Simulation summary

Calculations on a Zn atom (with a share of the trapped electrons; neighbours O at 1.98, 2.10 and 2.16 Å; nearest metal Zn at 2.37 Å; 3.68 Å from the defect) at interstitial H (charge -1; as a hydroxyl; nearest metals Ga at 2.3 Å, Zn at 2.4 Å, Ga at 2.6 Å, Ga at 2.7 Å and Zn at 2.8 Å) in amorphous gallium zinc oxide with an atomic Ga:Zn ratio of 1:2 with r2SCAN ΔSCF (remark: not checked against measurements; a learned potential made the glass; it may ionize in a larger cell; metals trap two of the electrons, and in HSE06 such forms are almost never as stable as charge +1; without the cell's charged background, about 0.2 eV higher per unit of positive charge) yield a Zn 2p core-level shift (CLS) from the mean Zn binding energy in the pristine film of -0.69 eV.
Calculations on a Zn atom (neighbours O at 2.01, 2.06, 2.13 and 2.21 Å; H at 1.64 Å; nearest metal Ga at 2.86 Å; 1.64 Å from the defect) at an O vacancy with one H 2.9 Å away (charge -1; as H on metal; the missing O was bonded to 2 In, 1 Ga and 1 Zn; the metals nearest to the vacant site are Ga at 1.4 Å, In at 2.0 Å, In at 2.2 Å, Zn at 2.4 Å and Ga at 3.2 Å) in amorphous In-Ga-Zn oxide (In:Ga:Zn = 3:1:1) with r2SCAN ΔSCF (remark: not checked against measurements; a learned potential made the glass; the structure isn't a minimum in HSE06; it may ionize in a larger cell; metals trap two of the electrons, and in HSE06 such forms are almost never as stable as charge +1; without the cell's charged background, about 0.2 eV higher per unit of positive charge) yield a Zn 2p core-level shift (CLS) from the mean Zn binding energy in the pristine film of 0.04 eV.
Calculations on a Zn atom (with a share of the trapped electrons; neighbours O at 1.96, 2.02 and 2.03 Å; nearest metal Zn at 2.51 Å; 2.81 Å from the defect) at interstitial H (charge -1; as a hydroxyl; nearest metals Zn at 2.3 Å, Zn at 2.3 Å, Zn at 2.6 Å, Zn at 2.7 Å and In at 2.8 Å) in amorphous In-Ga-Zn-O (In:Ga:Zn = 1:3:6) with r2SCAN ΔSCF (remark: not checked against measurements; a learned potential made the glass; metals trap two of the electrons, and in HSE06 such forms are almost never as stable as charge +1; without the cell's charged background, about 0.2 eV higher per unit of positive charge) yield a Zn 2p core-level shift (CLS) from the mean Zn binding energy in the pristine film of 0.04 eV.
Calculations on a Zn atom (with a share of the trapped electrons; neighbours O at 1.94 and 1.98 Å; nearest metal Zn at 2.58 Å; 2.56 Å from the defect) at an O vacancy holding one H (charge -1; as H on metal; the missing O was bonded to 1 Ga and 3 Zn; nearest metals Ga at 1.8 Å, Zn at 2.6 Å, Zn at 2.6 Å, Zn at 2.7 Å and Ga at 2.8 Å) in amorphous gallium zinc oxide with an atomic Ga:Zn ratio of 1:1 with LAK ΔSCF on r2SCAN geometries (remark: not checked against measurements; a learned potential made the glass; metals trap two of the electrons; includes a lasting rearrangement of the glass; without the cell's charged background, about 0.2 eV higher per unit of positive charge) yield a Zn 2p core-level shift (CLS) from the mean Zn binding energy in the pristine film of 0.59 eV.